Computed values

clean cobalt (0001) surface, isopropoxodimethylaluminium adsorbed, 0.84 nm² cell; transition-state theory on optB88-vdW//r2SCAN+rVV10 (remark: not checked against measurements); Arrhenius desorption activation energy of the intact molecule at 250 °C: 1.64 eV; log10[k_des,mol (s⁻¹)] at 150 °C: -1.1; log10[k_des,mol (s⁻¹)] at 250 °C: 2.7; log10[k_des,mol (s⁻¹)] at 350 °C: 5.2; log10[k_des,mol (s⁻¹)] at 450 °C: 7.0
gaseous InS⁻, singlet, anion of: indium monosulfide; ωB97X-D3(BJ); In–S interatomic distance: 2.292 Å
zinc-blende InAs, indium-site zinc (Zn_In), charge -1, no free-carrier scattering, 1e20 defects/cm³; HSE06 (partly with r2SCAN force constants) + T-matrix and Boltzmann transport (remark: the same calculation in r2SCAN missed its lab check on dopants that give free carriers; the defect's scattering is probably a little low; the change in the bonds probably reaches beyond the atoms calculated); mean phonon-defect scattering rate τ⁻¹ at a frequency of 0.5 THz: 0.017 ns⁻¹; mean phonon-defect scattering rate τ⁻¹ at a frequency of 1 THz: 0.43 ns⁻¹; mean phonon-defect scattering rate τ⁻¹ at a frequency of 1.5 THz: 6.1 ns⁻¹; mean phonon-defect scattering rate τ⁻¹ at a frequency of 2 THz: 23 ns⁻¹
3R-MoS2 (R3m), interstitial Cr; r2SCAN+rVV10 with HSE06 band edges (remark: a lower state may be missing; a charge may not be stable; a further charge may be stable); highest stable charge q: 2 e
gas-phase ion-pair formation e⁻ + W(CO)5(CNMe) → W(CO)5⁺ + CNMe⁻ (as loosely held pieces) + e⁻, CNMe: methyl isocyanide; B2GP-PLYP-D3(BJ)//ωB97X-D3(BJ) (remark: not checked against measurements); thermodynamic energy threshold E_thr at 0 K: 10.89 eV
aqueous conversion of [CaCl(OH)(H2O)5] (distorted pentagonal bipyramidal, singlet) to [CaCl(OH)(H2O)4] (octahedral, singlet), balanced by liquid water; PBE0-D3(BJ)/SMD//B3LYP-D4 with no outer waters (remark: not checked against measurements); ΔG°(25 °C): -6.6 kJ mol⁻¹
clean ruthenium (0001) surface, thiophene adsorbed, 1.01 nm² cell; RPBE//r2SCAN+rVV10 (remark: not checked against measurements); E_ads of the molecule (negative = bound): -1.05 eV
F⁻ + FeF(CO) dissociation channel of isolated FeF₂(CO)⁻; ωB97M-V//ωB97X-D3(BJ) (remark: not checked against measurements; spin-contaminated); dissociation energy at 0 K: 3.16 eV
Si(100)-(2×1), with one H on each dimer atom, band of the Si-H stretch of SiH bonded to three Si (one mode per cell) at the reacting site before the step Si-H* + HfCl4 → Si-HfCl3* + HCl, 1.2 nm² cell; rev-vdW-DF2; average length of the stretching bonds: 1.505 Å
gaseous RuMe4, name: tetramethylruthenium; ωB97X-D3(BJ); E_ZPE: 3.913 eV
Al_4 cluster adsorbed on Pt(111), unreacted with the surface; r2SCAN+rVV10 (remark: this method missed its lab check; a larger cell may hold a lower, longer shape; rests on an intact structure that is metastable against reacting with the surface; the program warned about an electronic state); energy of the heaped or upright form less the flat-lying form: 1.75 eV
amorphous In-Ga-Zn oxide (In:Ga:Zn = 4:2:3), Ga atom (bonded to 4 O; 3.75 Å from the defect) at an O vacancy holding one H (charge +1; as H on metal; the missing O was bonded to 2 In and 1 Ga; nearest metals Ga at 1.7 Å, In at 2.2 Å, In at 2.3 Å, Zn at 2.7 Å and Zn at 3.5 Å); DFT (r2SCAN) (remark: such values missed their lab check; a learned potential made the glass); ⁷¹Ga quadrupolar coupling constant C_Q: 16.0 MHz; quadrupolar asymmetry parameter ηQ: 0.15
clean (101̄0)-oriented AlN surface, Cl atom (bonded to Hf, and to Al of the surface; one of 4 alike) of intact adsorbed HfCl4, coverage 1.08 per nm²; r2SCAN+rVV10; bond distance R(Cl–Hf): 2.60 Å; adsorbate–surface Cl–Al bond length: 2.36 Å; height relative to the topmost heavy atom of the surface before adsorption: 2.1 Å
supported Ir_5 cluster on a single layer of WS₂, unreacted with the surface; r2SCAN+rVV10 (remark: this method missed its lab check); energy of the heaped or upright form less the flat-lying form: -1.34 eV
adsorbed Ta(NH₂)(HI)I₃ on ε-TaN(101̄1) (N termination); optB88-vdW//rev-vdW-DF2 (remark: the same calculation in rev-vdW-DF2 missed its lab check; some starts fell apart, so it may be short-lived); formation energy relative to Ta(s), HI(g), NH₃(g) and H₂(g): -7.86 eV
Ir (Fm3̄m), aluminum at a substitutional site (Al_Ir); DFT (r2SCAN) (remark: not checked against measurements); dissolution energy of Al, referenced to bulk Al: -1.67 eV
TiSi (Pnma), suspended (001)-oriented film, 0.5 nm in thickness,, 8 atomic layers, both faces Si/Ti-terminated and cut 1.13 Å above the next Si/Ti layer, 300 K, current along [010]; DFT (r2SCAN) (remark: not checked against measurements); ballistic Landauer conductance per width: 4.78 G₀/nm; specific ballistic conductance Gb/A: 0.742 ×10¹⁵ S/m²; Sharvin conductance per unit area relative to the bulk value: 2.95; conductivity normalised by its bulk value at the same constant τ: 2.77
InGaZnO₄ (amorphous), O atom (neighbours Zn at 1.96 Å (which has 4 O), Ga at 2.03 Å (5 O), In at 2.13 Å (5 O), In at 2.29 Å (6 O); 2.71 Å from the defect) at an O vacancy (charge +2; the missing O was bonded to 1 In, 1 Ga and 2 Zn; nearest metals Zn at 2.2 Å, Zn at 2.4 Å, In at 2.4 Å, Ga at 3.0 Å and In at 3.6 Å); LAK with a full core hole on r2SCAN geometries (remark: such values missed their lab check; a learned potential made the glass; includes a lasting rearrangement of the glass); chemical shift of the O K absorption edge onset vs. the same atom with the defect absent: 0.27 eV; shift in the center of gravity of the O K-edge absorption relative to the same atom without the defect: 0.28 eV
the reaction Si2* → 2 Si* on Al-terminated Al3Ta(110); harmonic transition-state theory on rev-vdW-DF2 (remark: this method missed its lab check on barriers); decadic logarithm of the forward rate coefficient in s⁻¹ at 200 °C: 5.4; decadic logarithm of the forward rate coefficient in s⁻¹ at 300 °C: 6.7; decadic logarithm of the forward rate coefficient in s⁻¹ at 400 °C: 7.6; log10 of the reverse rate coefficient in s⁻¹ per surface site at 300 °C, for unit coverages of the reacting species: 12.2
gas-phase dissociative electron attachment e⁻ + Rh(thd)(CO) → Rh(CO) + thd⁻, thd: 2,2,6,6-tetramethyl-3,5-heptanedionato; r2SCAN-D4//ωB97X-D3(BJ) (remark: not checked against measurements); thermodynamic energy threshold E_thr at 0 K: 0.97 eV
IrAl (Pm3̄m), freestanding NW (wire axis ∥ [100], D = 1.17 nm), 24 atoms per repeat, as Al12Ir12; DFT (r2SCAN) (remark: this method missed its lab check on elements' work functions); work function Φ: 4.58 eV
hydroxylated α-cristobalite SiO₂(101) (4.9 OH/nm², single silanols), etch step (*CH2)2(*O)SiF + HF(g) → (*CH2)2SiF2 + *OH (HF breaking the Si-O back bond; CH2 in place of two of the site's O neighbours), 1.63 nm² cell; transition-state theory on rev-vdW-DF2//r2SCAN+rVV10 (remark: r2SCAN+rVV10 missed its lab check on barriers); log10 of the forward rate per vacant site (s⁻¹) from the gas at a reactant partial pressure of 1 Torr and 250 °C: -8.4; log10 of the forward rate per vacant site (s⁻¹) from the gas at a reactant partial pressure of 1 Torr and 600 °C: -4.0; log10(k/s⁻¹) for barrier crossing from the adsorbed state at 25 °C: -16.4; log10(k/s⁻¹) for barrier crossing from the adsorbed state at 250 °C: -4.2; log10(k/s⁻¹) for barrier crossing from the adsorbed state at 600 °C: 2.3
isolated neutral Li–Ne atom pair, lowest electronic state found, relative to the separate atoms; scalar-relativistic ωB97M-V (remark: not checked against measurements); interatomic potential energy U(r) at r = 1.2 Å: 3.483 eV; interatomic potential energy U(r) at r = 1.3 Å: 2.144 eV; interatomic potential energy U(r) at r = 1.4 Å: 1.349 eV; interatomic potential energy U(r) at r = 1.5 Å: 0.879 eV; interatomic potential energy U(r) at r = 1.6 Å: 0.600 eV; interatomic potential energy U(r) at r = 1.8 Å: 0.334 eV
wurtzite-type GaN with calcium substituted on 8.33% and hafnium on 8.33% of the cation sites, (0001) film at +2% biaxial strain, one quasi-random Ga40Ca4Hf4N48 cell, single domain; DFT (PBEsol) (remark: not checked against measurements); elastic constant C11: 259 GPa; elastic constant C12: 105 GPa; elastic constant C13: 96 GPa; elastic constant C33: 249 GPa; elastic constant C44: 81 GPa
Ga₂O₃ (amorphous), Ga atom (bonded to 4 O at 1.81 to 1.86 Å) (the higher in coupling of 2 such), defect-free, quenched sample 4; LAK on r2SCAN geometries (remark: such values missed their lab check; a learned potential made the glass); ⁷¹Ga quadrupolar coupling constant C_Q: 9.7 MHz
amorphous In-Ga-Zn-O (In:Ga:Zn = 3:1:2), O atom (bonded to 2 In and 1 Zn; 3.08 Å from the defect) at interstitial H (charge -1; as H on metal; nearest metals In at 1.7 Å, Ga at 1.9 Å, Zn at 2.9 Å, Ga at 3.0 Å and Ga at 3.2 Å); LAK on r2SCAN geometries (remark: such values missed their lab check; a learned potential made the glass; usually not the lowest form at this charge); electric quadrupole coupling constant C_Q of the O-17 nucleus: 3.95 MHz
Mo (Im3̄m), Ti_Mo + C_i defect complex, 108-site supercell, 3.52 Å apart, sharing 2 host neighbours, C beside 6 Mo; DFT (r2SCAN) (remark: not checked against measurements; the interaction reaches far, so further shells and periodic images may matter); binding energy Eb (positive values indicate an attractive interaction): 0.083 eV
a 4-atom Cu cluster on Al(111), unreacted with the surface; RPBE (remark: the same calculation in r2SCAN+rVV10 missed its lab check); energy of the heaped or upright form less the flat-lying form: 0.65 eV
YRh3Si2 (P6/mmm), r2SCAN structure; DFT (PBEsol); ballistic-limit conductance per cross-sectional area, current crossing the (0001) plane: 0.703 ×10¹⁵ S/m²; ballistic-limit conductance per cross-sectional area, current crossing the (101̄0) plane: 0.253 ×10¹⁵ S/m²; ballistic-limit conductance per cross-sectional area, current crossing the (112̄0) plane: 0.258 ×10¹⁵ S/m²; ballistic-limit conductance per cross-sectional area, current crossing the (101̄1) plane: 0.586 ×10¹⁵ S/m²
gaseous TaF3(OiPr), name: trifluoro(isopropoxo)tantalum; ωB97M-V//ωB97X-D3(BJ) (remark: not checked against measurements); electron affinity (adiabatic): 1.48 eV
amorphous Al2O3 with 7.2 OH per nm², MoOCl4 adsorbed on a full inhibitor layer of (dimethylamino)trimethylsilane (bound by SiMe3(NMe2) + H* → SiC3H9* + C2H7N; 2.7 per nm²), less one molecule per cell,, 1.11 nm² cell; transition-state theory on rev-vdW-DF2//r2SCAN+rVV10 (remark: not checked against measurements; one patch of a glass that a learned potential made; the slab has a lower form; with estimated vibrations); Arrhenius desorption activation energy of the intact molecule at 400 °C: 0.59 eV; log10[k_des,mol (s⁻¹)] at 250 °C: 10.8; log10[k_des,mol (s⁻¹)] at 400 °C: 12.1; log10[k_des,mol (s⁻¹)] at 550 °C: 12.9
hydroxylated monoclinic HfO2(-111), with 2.3 terminal OH and 2.3 bridging OH per nm², surface Hf atom (bonded to 7 O; 1.6 Å below the adsorbate-free surface's top heavy atom) beside intact adsorbed aniline, coverage 0.76 per nm²; HSE06 ΔSCF on r2SCAN+rVV10 geometries (remark: its lab check passed, but had no case like this; its calibration, in a metal, may not carry over; less sure for a transition metal in a compound); binding energy Eb of the hafnium 4f7/2 level with respect to the vacuum level of the surface without adsorbates (calibrated to one measured line): 21.63 eV